[HSE06@PBE] Lu2Pb2O7 [C2/m]: theoretical E_g (direct) = 2.577 eV
[r²SCAN0] MgSnTa2O8 [Amm2], -1% biaxial strain in the (010) plane: theoretical E_g (direct) = 4.763 eV
[PET-MAD-S 1.6 (machine-learned potential)] GeInSbS4 [I-4m2] (remark: without LO-TO splitting): maximum zone-center phonon frequency (no LO-TO splitting) = 275 cm-1
[LAK] simple cubic elemental antimony, under an applied pressure of 1.5 GPa: density of states within about 0.2 eV of the Fermi energy = 0.464 states/eV per atom, Fermi-surface average of v_F = 16.07 10⁵ m/s
[GGA-PBEsol] Cs3NbO8 [I-42m]: average volume per atom = 19 A^3/atom
[SevenNet-l3i5 (machine-learned potential)] PdNiGe2 [Pmc21], [010] axis strained by -2.25%, remaining dimensions unchanged: strain energy = 3.922 meV/atom, longitudinal stress in uniaxial tension (+) or compression (−) = -3.774 GPa
[r²SCAN] Y3CF5 [P-62m]: average volume per atom = 14 A^3/atom
[GGA-PBE] MgCd2Zn2O5 [C2/m] (remark: doubtful: the gap is so narrow that the bands may be inverted): effective mass of electrons = 0.16 m_e